[SevenNet-l3i5+D3(BJ) (machine-learned potential)] Ca₄BiSb₃Se₈F₄ (space group No. 107): bulk modulus B = 58 GPa
[HSE06+D3(BJ)] ordered HfTaTe₀.₅Se₀.₅ (space group No. 74): atomic volume = 20.1 Å3/atom
[MS0] Zn8SSe7 (space group P3m1), neutral Se vacancy (site 5 of 7), 48-atom cell, from the pure elements (remark: doubtful: it includes the strain energy of another functional's geometry): defect formation enthalpy ΔHf = 3.79 eV
[r2SCAN] Cu₃AgHg₂Si₂Se₄Te₄ (space group No. 5): E_onset (α = 10 μm⁻¹) = 1.451 eV, power reflection coefficient at 589 nm = 34.70 %, refractive index at 589 nm = 3.212, extinction coefficient at 589 nm = 1.390, refractive index at 193 nm = 1.917, extinction coefficient at 193 nm = 1.915
[PBEsol] Zr₂AuAl₂ (space group No. 127), Pt_Au, 1 in 8: substitution energy = -0.94 eV
[PBEsol] MnTi₃C₂As₂ (space group No. 156), N_C (next to 3 Mn and 3 Ti), 1 in 8: DOS within ~0.4 eV of EF = 0.436 states/eV per atom, spin polarization ratio near the Fermi energy = 2.35 %, net spin magnetisation per cell = 5.964 μ_B, largest atomic spin magnetic moment = 1.660 μ_B
[DD-r2SCANH] orthorhombic InS (space group Pnnm): theoretical maximum bandgap in the neighbourhood of the Fermi energy = 1.761 eV, theoretical E_gap (HOMO-LUMO) = 1.761 eV [lab value: band gap = 1.9 eV (orthorhombic)]
[LDA] NiSbAs (space group No. 31): lowest ω_opt(Γ) (< 0 if imaginary) = 97.59 cm^-1
[PET-MAD-S 1.6 (machine-learned potential)] KAsF₆ (space group No. 166), (112̄0) surface plane, 15.0 Å film: specific surface energy = 0.12 J/m2
[PBEsol] NiAs-type CoS (space group P63/mmc): DOS within ~0.2 eV of EF = 0.780 states/eV per atom, mean magnitude of the group velocity on the Fermi surface = 3.473 10⁵ m/s
[PBEsol] YAgIn₅ (space group No. 123), Cd_Ag, 1 in 4: DOS within ~0.4 eV of EF = 0.407 states/eV per atom
[PBEsol] Sr₂Ni₃, (110) slab, about 9 Å thick: DOS within ~0.2 eV of EF = 0.997 states/eV per atom